Crystal & Symmetry & System & Theory & Result \\
\hline
NbWS2Se2 & P-6m2 & substitutional P impurity at the S site (PS), 1 of 8 replaced & rev-vdW-DF2 & length of lattice vector a 3.306 Å; lattice constant c 12.53 Å; mean dopant–neighbour distance over the 3 closest atoms 2.453 Å; per-atom volume change ΔV/V0 -0.528 % \\
NbCu2 & Fd-3m & substitutional Pt impurity at the Cu site (PtCu), 1 of 16 replaced & DFT-PBEsol & length of lattice vector a 6.871 Å; mean dopant–neighbour distance over the 6 closest atoms 2.505 Å; per-atom volume change ΔV/V0 1.417 % \\
L10 NiCu & P4/mmm & - & DFT-PBEsol & length of lattice vector a 2.464 Å; lattice constant c 3.538 Å; density ρ 9.447 g/cc; avg. NN distance rNN 2.464 Å; shortest interatomic distance d_min 2.464 Å \\
KNaSe & F-43m & substitutional Sr impurity at the K site (SrK), dopant: Sr, 12.5% & DFT-PBE & length of lattice vector a 7.387 Å; mean dopant–neighbour distance over the 4 closest atoms 3.035 Å; per-atom volume change ΔV/V0 1.445 % \\